Calculated properties

H_i in a-In-Ga-Zn-O (In:Ga:Zn = 3:1:2), sample #6, 168 atoms by DD-PBE0 (remark: a learned potential made the glass; not checked against measurements) → charge transition level ε(+1/-1) below the CBM using the lowest-energy site of each charge state (-1 state restricted to the hydride) -0.71 eV, energy of the conduction band minimum relative to the (+1/-1) transition level, between each charge state's most favourable site -0.69 eV
O-site N dopant in amorphous InGaZnO (In/Ga/Zn = 4/1/1), O site, first-shell In at 2.05, 2.18, 2.26 and 2.46 Å in the undefected cell by HSE (remark: a learned potential made the glass; not checked against measurements, and a related check on crystals missed; a single hole may be bound too weakly; one site in one model) → transition level ε(+1/0) measured down from the CBM 0.52 eV, transition level ε(0/-1) measured down from the CBM 0.19 eV, transition level ε(+1/0) measured from the VBM 1.69 eV, transition level ε(0/-1) measured from the VBM 2.02 eV
O at an interstitial site in amorphous Ga-Zn oxide (Ga:Zn = 5:1 at. ratio), at a site where it rests at charge 0 as a peroxide ion, with O bonded to Zn at 2.05 Å, Ga at 2.11 Å, Ga at 2.34 Å, and O bonded to Ga at 1.83 Å by r²SCAN (remark: a learned potential made the glass; not checked against measurements, and a related check on crystals missed; the RPA puts such levels lower in energy; one site in one model) → transition level ε(0/-2) measured down from the CBM 1.39 eV
interstitial O2 molecule in a-InGaZnO of composition In:Ga:Zn = 1:2:1, at the edge of a void, where it stays an S = 1 O2 molecule at net charge 0, neither O attached to a metal atom by HISS (remark: a learned potential made the glass; not checked against measurements, and a related check on crystals missed; one site in one model) → transition level ε(0/-2) measured down from the CBM 0.98 eV, transition level ε(0/-1) measured down from the CBM 1.19 eV, transition level ε(-1/-2) measured down from the CBM 0.76 eV
N on O's site in amorphous InGaZnO4 of low density (5.53 g/cm³), at an O site originally bonded to Ga at 1.86 Å, Zn at 1.94 Å, In at 2.32 Å, In at 2.40 Å by HISS (remark: a learned potential made the glass; not checked against measurements, and a related check on crystals missed; one site in one model) → transition level ε(+1/-1) measured down from the CBM 1.50 eV, transition level ε(+1/-1) measured from the VBM 2.00 eV
O-site N dopant in amorphous InGaZnO (In/Ga/Zn = 1/1/2), O site, d(Ga–O) = 1.84, 1.88 Å and d(Zn–O) = 1.97 Å in the defect-free cell by r²SCAN (remark: a learned potential made the glass; not checked against measurements, and a related check on crystals missed; the RPA puts such levels lower in energy; one site in one model; includes a lasting rearrangement of the glass) → transition level ε(+1/-1) measured down from the CBM 0.30 eV
nitrogen incorporated in place of oxygen in an amorphous In-Zn-O network (In-to-Zn ratio of 1 to 5), on O site, pre-defect bond distances to Zn/In/In = 1.94/2.09/2.25 Å by DD-PBE0 (remark: a learned potential made the glass; not checked against measurements, and a related check on crystals missed; a single hole may be bound too weakly; one site in one model; may include the glass's own relaxation) → transition level ε(+1/0) measured down from the CBM 0.18 eV, transition level ε(0/-1) measured down from the CBM 1.04 eV, transition level ε(+1/0) measured from the VBM 2.66 eV, transition level ε(0/-1) measured from the VBM 1.79 eV
Mo on B's site in free-standing monolayer h-BN by r2SCAN+rVV10 with spin–orbit coupling (remark: the conduction band edge is a weakly bound state; such values missed their lab check) → transition level ε(+1/0) measured down from the CBM 4.80 eV